DFT results

| compound | system | theory | remark | result |
|---|---|---|---|---|
| bare Cu(100) substrate | ordered monolayer of the thiol C18H38S (R-SH → RS* + ½ H2, R = octadecyl) | r2SCAN+rVV10 on rev-vdW-DF2 geometries | this kind of calculation missed its lab check; without the metal adatoms that real thiolates bind | packing density with the lowest energy per molecule (out of 3.94, 4.51 and 5.26) 3.94 molecules/nm² |
| clean ($\bar{1}$11) surface of monoclinic HfO$_{2}$ | ordered monolayer of the alcohol C12H26O (R-OH → RO* + H*, R = dodecyl, H* on a surface anion) | BEEF-vdW on rev-vdW-DF2 geometries | this kind of calculation missed its lab check; at one density or more, protons moved, so the layer isn't quite the equation's product | packing density with the lowest energy per molecule (out of 2.29 and 4.58) 2.29 molecules/nm² |